With r2SCAN, we obtain for a free-standing 1.24 nm thick (111) film of TiSi2 [Fddd] (with a the shortest axis and c the longest, 20 atomic layers, both faces Si-terminated and cut 0.28 Å above the next Si layer, 300 K, current along [1-10]) (remark: not checked against measurements; partly reconstructed from the ideal cut) a ballistic Landauer conductance per width of 7.37 G₀/nm, a ballistic conductance per unit area of 0.460 ×10¹⁵ S/m², an area-normalized ballistic conductance relative to bulk of 0.740 and a σ/σ_bulk in the constant relaxation time approximation with τ = τ_bulk of 0.395.
Calculations on AlN, layered hexagonal, buckling suppressed by constraint, cation-site dopants Ca (4.17%) and Ta (2.08%) (stress-free, Al45Ca2TaN48 SQS supercell, one configuration) with r2SCAN (remark: not checked against measurements) yield an a-axis lattice constant of 3.329 angstrom and a lattice parameter c of 4.190 angstrom.
Calculations on AlCl2F* → AlClF* + Cl* on Al/Ir-terminated IrAl(110) with harmonic transition-state theory on RPBE//rev-vdW-DF2 yield a log10(k1/s⁻¹), forward step, T = 200 °C of 8.2, a log10(k1/s⁻¹), forward step, T = 300 °C of 8.9, a log10(k1/s⁻¹), forward step, T = 400 °C of 9.5, a lg(k_rev/s⁻¹) at 300 °C, site-normalised, unit coverages of 8.9 and a log10 of the probability of reaction per surface impingement from the gas at 300 °C of 0.0.
With r2SCAN + defect scattering theory, we obtain for a Ge atom occupying a Si lattice site (Ge_{Si}) in NiSi [Pnma] (remark: not checked against measurements) a Δρ0,avg/c in the dilute limit of 0.307 μΩ cm per at.%, a dilute-limit defect resistivity per at.% for current along a of 0.319 μΩ cm per at.%, a specific residual resistivity along the b axis (dilute limit) of 0.312 μΩ cm per at.% and a residual resistivity increase per at.% of defects along [001], dilute limit of 0.290 μΩ cm per at.%.
With binary-encounter-Bethe (BEB) theory on Hartree-Fock orbitals with an ωB97M-V threshold, we obtain for gaseous MnF3 (name: manganese trifluoride) (remark: not checked against measurements; its ionization threshold is unsure; Hartree-Fock's electronic state may differ from DFT's) a Maxwellian electron-impact ionization rate coefficient at Te = 2 eV of 9.7e-18 m³/s, a Maxwellian electron-impact ionization rate coefficient at Te = 3 eV of 1.8e-16 m³/s, a Maxwellian electron-impact ionization rate coefficient at Te = 5 eV of 2.3e-15 m³/s and a Maxwellian electron-impact ionization rate coefficient at Te = 10 eV of 2e-14 m³/s.
Calculations on a C atom (bonded to 3 H and C; one of 4 alike) of intact adsorbed Hf(OEt)4 on α-cristobalite SiO2(101) with 4.9 Q³ silanols/nm² (surface coverage 0.61 nm⁻²) with HSE06 ΔSCF on r2SCAN+rVV10 geometries (remark: not checked against measurements; at best metastable, as a reacted form is lower) yield a core-level C 1s binding-energy shift (relative to C bonded to 3 H and C in gaseous Hf(OEt)4) of -0.32 eV.
With transition-state theory with Eckart tunneling on PW6B95-D3(BJ)//ωB97X-D3(BJ), we obtain for the gas-phase abstraction Ru(EtCp)(dmpd) + H → Ru(cyclo[C(CH2CH2)CHCHCHCH])(dmpd) + H2 (dmpd: 2,4-dimethylpentadienyl) (remark: not checked against measurements) a log10 k at 100 °C (high-pressure limit, k in cm³ molecule⁻¹ s⁻¹) of -15.4, a log10 k at 200 °C (high-pressure limit, k in cm³ molecule⁻¹ s⁻¹) of -14.4, a log10 k at 300 °C (high-pressure limit, k in cm³ molecule⁻¹ s⁻¹) of -13.7 and a log10 k at 400 °C (high-pressure limit, k in cm³ molecule⁻¹ s⁻¹) of -13.2.
With HSE06 on r2SCAN+rVV10 geometries, we obtain for a slab model of the orthorhombic Pca21 ZrO2 (011) surface (free-standing, 8 cation layers) (polar axis c, with 1 × (O added as a peroxide) on each face per 38 Å² cell, faces named by its polarization as cut) (remark: not checked against measurements; the film left that phase as it relaxed, and what it became depends on the search; rough, as the bare film leaves this phase) an energy change on O2 uptake by the bare film to form peroxide, per oxygen atom added (negative if favored) of 0.281 eV.
With transition-state theory on r2SCAN+rVV10, we obtain for the reaction HfCp(NMe2)3 → Hf(C5H5)(NMe2)2* + NMe2* (HfCp(NMe2)3 = (cyclopentadienyl)tris(dimethylamido)hafnium) at a full inhibitor layer of HCOOH (bound by HCOOH → CHO2* + ½ H2; 7.4 per nm²) on bare tungsten(110) (cell footprint 1.48 nm², gas pressure set to 10 Pa) (remark: not checked against measurements; from a constrained structure, not a true saddle; the inhibitors move aside, over an unknown barrier; with estimated vibrations) a log₁₀ of the Arrhenius prefactor for the surface reaction starting from the adsorbed state, in s⁻¹, at 250 °C of 13.1 and a log10(k/s⁻¹) from the adsorbed state at 250 °C of -33.3.
Calculations on the gas-phase reaction HfCl4 + SiH(OSiH3)3 → HfHCl3 + SiCl(OSiH3)3 (second reactant: a molecular model of a hydride; surface modeled: silica) with ωB97M-V//ωB97X-D3(BJ) (remark: not checked against measurements; the saddle lies below the separated products; another of the model's groups binds in the highest saddle, which may lie too low) yield a ΔH‡ (298 K, singlet path, vs. separated reactants) of 52.9 kJ/mol.
With r2SCAN with semicore states, we obtain for an O atom (bonded to 2 In, 1 Ga and 1 Zn at 1.85 to 2.42 Å) in a-InGaZnO4 (quenched, defect-free, sample ID 6) (remark: such values missed their lab check; a learned potential made the glass) a NQCC C_Q for ¹⁷O of -2.80 MHz.
Calculations on IrBr⁻ formation through loss of neutral CO in DEA to gaseous IrBr(CO) with ωB97M-V//ωB97X-D3(BJ) (remark: not checked against measurements; a ground state's spin is unsure) yield a 0 K thermochemical threshold energy of 0.50 eV.
With HSE06 on r2SCAN geometries, we obtain for an In atom (bonded to 6 O; 2.71 Å from the defect) at interstitial H (charge +1; as a hydroxyl; nearest metals In at 2.5 Å, In at 2.6 Å, In at 2.7 Å, In at 2.9 Å and In at 3.1 Å) in amorphous oxide with a metal composition of In:Ga:Zn = 10:1:1 (remark: such values missed their lab check, which had only other elements; a learned potential made the glass; includes a lasting rearrangement of the glass) a C_Q(¹¹⁵In) of -339 MHz.
Calculations on gaseous Ga(NH2)3 (name: triamidogallium) with ωB97M-V without VV10//ωB97X-D3(BJ) (remark: not checked against measurements) yield an electronic contribution to the mean static polarizability of 8.25 Å3.
With optB88-vdW//rev-vdW-DF2, we obtain for the dissociation step *Ti(HCl)(NH2)Cl3 → *Ti(NH2)Cl3 + *HCl on the (100) facet of TiN terminated by both N and Ti (remark: the same calculation in rev-vdW-DF2 missed its lab check; freeing the products takes more than this barrier; only an estimate, as no saddle converged; a reactant or product has no intact minimum) an Ea from the adsorbed reactant of 0.10 eV.
Calculations on gaseous WCl3Br2 (name: dibromotrichlorotungsten) with ωB97X-D3(BJ) yield a zero-point vibrational energy of 0.161 eV, a harmonic frequency of the softest vibrational mode of 39 1/cm and a highest normal-mode frequency (harmonic) of 439 1/cm.
With RPBE, we obtain for an interstitial B atom at the TiN(111)/Al3Sc(111) coincidence interface with Ti termination on the TiN side (one impurity atom per 0.87 nm², near-coincidence match of 1:4 surface cells, in-plane rotation 0°, misfit accommodated by straining TiN -3.4% and -3.4%) (remark: not checked against measurements; an idealized interface, with no sites tried inside the TiN) a minimum segregation energy over all sites, referenced to an interstitial site in bulk Al3Sc (negative = attractive) of -0.41 eV.
With LAK on r2SCAN geometries, we obtain for an O atom (bonded to 2 Ga and 1 Zn at 1.82 to 1.96 Å) in amorphous oxide with a metal composition of In:Ga:Zn = 1:4:1 (quenched, defect-free, sample ID 1) (remark: such values missed their lab check; a learned potential made the glass) a NQCC C_Q for ¹⁷O of 4.97 MHz.
Calculations on an O atom (bonded to 2 In and 1 Zn; 3.13 Å from the defect) at an O vacancy (charge +2; the missing O was bonded to 2 In, 1 Ga and 1 Zn; nearest metals In at 2.0 Å, Zn at 2.3 Å, Ga at 2.3 Å, In at 2.7 Å and In at 3.4 Å) in amorphous oxide with a metal composition of In:Ga:Zn = 4:2:3 with r2SCAN (remark: such values missed their lab check; a learned potential made the glass; the structure isn't a minimum in HSE06) yield a NQCC C_Q for ¹⁷O of 5.41 MHz and a quadrupolar asymmetry of 0.54.
Calculations on an O atom (bonded to 1 In and 2 Zn; 3.35 Å from the defect) at interstitial H (charge -1; as a hydroxyl; nearest metals Zn at 2.5 Å, In at 2.6 Å, Zn at 2.6 Å, Zn at 2.9 Å and Zn at 3.0 Å) in amorphous In-Ga-Zn oxide (In:Ga:Zn = 1:1:2) with HSE06 on r2SCAN geometries (remark: such values missed their lab check; a learned potential made the glass; it may ionize in a larger cell; metals trap two of the electrons, and in HSE06 such forms are almost never as stable as charge +1; includes a lasting rearrangement of the glass) yield a NQCC C_Q for ¹⁷O of -3.49 MHz.
Calculations on wurtzite GaN containing 16.7 at.% dysprosium relative to total cations (stress-free, Ga40Dy8N48 SQS supercell, one configuration) with r2SCAN+rVV10 yield an average QTAIM atomic charge of Ga of 1.64 e, an average QTAIM atomic charge of Dy of 1.91 e and an average QTAIM atomic charge of N of -1.68 e.
Calculations on a Si vacancy near the interface of SiO2 on Si(001) under 1.5% biaxial compression (2.1 Å on the Si side of interface 1, site bonded to 4 Si atoms) with HSE06 (remark: one site in one model; this method missed its lab check) yield an isotropic Si-29 hyperfine coupling constant of the atom with the largest spin density, charge state +1 of -283.2 MHz.
With CCSD(T)//ωB97X-D3(BJ), we obtain for the gas-phase dissociative electron attachment e⁻ + SiMe2(tBu) → SiMe2 + tBu⁻ (remark: not checked against measurements) a 0 K thermochemical threshold energy of 2.33 eV.
With rev-vdW-DF2//r2SCAN+rVV10, we obtain for SiH2(NEt2)2 adsorbed on β-Si3N4(0001) with 6.0 NH2 and 6.0 NH per nm² (coverage 0.67 per nm², intact) (remark: not checked against measurements) a binding energy to the surface (negative if bound) of -0.62 eV.
With PBEsol, we obtain for defect-pyrochlore PbZrO3 (stress-free) (remark: not checked against measurements; the defect-pyrochlore cell's phonons weren't tested) a total energy with respect to the perovskite phase of 594.2 meV per formula unit.
Calculations on SiH2F adsorbed on Mo(111) with r2SCAN+rVV10//rev-vdW-DF2 (remark: the same calculation in rev-vdW-DF2 missed its lab check) yield a formation energy w.r.t. HF(g) + SiH4(g) + H2(g) of -4.02 eV.
Calculations on the (10-15) surface of ruthenium covered with adsorbed ethylbenzene (1.35 nm² cell, PhEt: ethylbenzene) with RPBE//rev-vdW-DF2 (remark: not checked against measurements) yield an E_ads per adsorbate at 0.7 nm⁻² (average, negative = bound) of -0.87 eV, an E_ads per adsorbate at 1.5 nm⁻² (average, negative = bound) of -0.69 eV, an E_ads per adsorbate at 2.2 nm⁻² (average, negative = bound) of -0.20 eV and an E_ads per adsorbate at 3.0 nm⁻² (average, negative = bound) of 0.15 eV.
With RPBE//rev-vdW-DF2, we obtain for the reaction Ir(EtCp)(cod)* → Ir(cyclo[CCH2CH2CHCHCH2CH2CH])(EtCp)* + H* on Ir(111) precovered with 5.6 NH per nm² (1.61 nm² cell, cod: 1,5-cyclooctadiene) (remark: the layer has a lower arrangement that the search missed; the layer rearranges into a higher form than its reference, and a lower one may exist; the search may have missed a lower arrangement of the layer; the reactant is unbound in this method, so this means little) an Ea from the adsorbed reactant of 1.99 eV.
Calculations on the reaction [C6H13S]* + HfCl4 → Cl* + [C6H13S]HfCl3 at a full inhibitor layer of hexanethiol (bound by HexSH + OH* → C6H13S* + H2O; 4.2 per nm²) on amorphous HfO2 surface bearing 6.7 OH groups per nm² (cell footprint 1.19 nm², gas pressure set to 10 Pa) with transition-state theory on HSE06-D3(BJ)//r2SCAN+rVV10 (remark: not checked against measurements; in the adsorbed product the ligand only bridges to the surface; one patch of a glass that a learned potential made; other bonds change too; the separated products may be too high; with estimated vibrations) yield an Arrhenius activation energy for product desorption into the gas phase at 250 °C of 1.18 eV and a 250 °C desorption rate constant of the gaseous product, as log10(k/s⁻¹) of 9.1.
Calculations on CH2CH(CH2)O/Rh(211) with rev-vdW-DF2 yield a d_min(C–Rh), adsorbate C to surface Rh of 2.10 angstrom, a d_min(O–Rh), adsorbate O to surface Rh of 2.03 angstrom, a longest C-H bond length in the adsorbate of 1.11 angstrom, a maximum C-C bond length within the adsorbate of 1.52 angstrom and a C–O bond length in the adsorbate of 1.48 angstrom.
Calculations on an ordered monolayer of the phosphonic acid C10H6F17O3P (R-PO(OH)2 → RPO3H* + H*, R = 1H,1H,2H,2H-perfluorodecyl, H* on a surface anion) on bare monoclinic WO3(001) (1.84 molecules per nm², 1 per cell) with optB88-vdW on rev-vdW-DF2 geometries (remark: not checked against measurements; protons moved, so the layer isn't quite the equation's product) yield a reaction energy per molecule relative to the uncoated surface and gas-phase molecules (negative = favorable) of -3.26 eV.
Calculations on Mg on Si's site next to interstitial H in 4H-SiC [P63mc] (4H polytype, charge +1, spin 1, on the quasi-cubic site of Si, about Cs symmetry, nucleus: C with 3 Si at 1.85 to 1.86 Å and 1 Mg at 2.16 Å, 3.39 Å from the atom with the most spin) with HSE06 yield an isotropic HFCC for ¹³C of 20.0 MHz, a b(¹³C) (where A∥ = a + 2b) of 17.1 MHz, an integrated spin magnetization in the atom's Voronoi volume of 0.364 electrons, an atomic s spin population ρs (PAW sphere) of 0.012 electrons and a Np↑ − Np↓ in the atom's PAW sphere of 0.198 electrons.